First-principles data

crystal & space group & case & theory & remark & WF [eV] \\
\hline
AlMnSi(100) surface & #129 & d_slab = 9.5 Å & HSE & doubtful & 4.59 \\
RhFe4Zr5(101) surface & #123 & d_slab = 12.4 Å & GGA-PBEsol & - & 3.98 \\
NbTa2SiC4(11-20) surface & #156 & d_slab = 8.2 Å & HSE & - & 4.04 \\
TaIr3 & R-3m & (0001) surface, 17.8 Å film & HSE12s & - & 5.53 \\
Sn2Zn2Y(001) surface & #63 & d_slab = 6.5 Å & optPBE-vdW & - & 4.25 \\
Nb4WMo5 & P4/mmm & (110) surface, 4.5 Å film & HSE & - & 4.44 \\
TaHfS2Se2 & #8 & ultrathin sheet, 1 ML & r²SCAN+D3(BJ) & - & 5.33 \\
ordered RuGe0.5Si0.5(100) surface & #4 & d_slab = 9.5 Å & GGA-PBEsol & - & 4.68 \\